First-principles data

Task: estimate the HSE result for GaAlB$_3$N$_5$ (space group R3m).
Answer: calculated smallest direct gap 4.819 eV

Task: estimate the HSE result for ordered Sn$_{0.5}$Ge$_{0.25}$Si$_{0.25}$ (space group P-4m2).
Answer: calculated smallest direct gap 0.605 eV

Q: What does HSE give for K$_3$AlP$_2$ (space group Ibam) (ε$_{biax}$ = +0.8% in the (001) plane)?
A: The calculated smallest direct gap is 1.533 eV.

Q: What does DD-r2SCANH+SOC give for Sr$_2$CdP$_2$ (space group Cmc2$_1$)?
A: The calculated smallest direct gap is 1.910 eV.

Task: estimate the HISS+SOC result for Ba$_4$Li$_3$AgAs$_4$ (space group Imm2) (at the lattice parameters of Ba$_4$Li$_3$AgP$_4$).
Answer: calculated smallest direct gap 1.512 eV

Q: What does DSH+SOC give for K$_2$MgZnSTe$_2$ (space group Cm)?
A: The calculated smallest direct gap is 3.632 eV.

Q: What does HSEsol give for Ca2Y2AgAuTe6 (space group Amm2) (+2% biaxial strain in the (001) plane, other dimensions held)?
A: The calculated smallest direct gap is 1.550 eV.

Task: estimate the HSE result for InAl$_2$As$_2$Sb (space group Pm).
Answer: calculated smallest direct gap 0.867 eV